Simulation summary

crystal & system & functional & remark & O 1s XPS BE shift variability between sites (1 SD, n = 7) [eV] \\
\hline
InGaZnO$_4$ quenched into the amorphous state at 3 K ps⁻¹ & hydroxyl's O at an O vacancy holding two H (charge +2) & LAK ΔSCF on r2SCAN geometries & a learned potential made the glass; some sites include a lasting rearrangement of the glass & 0.50 \\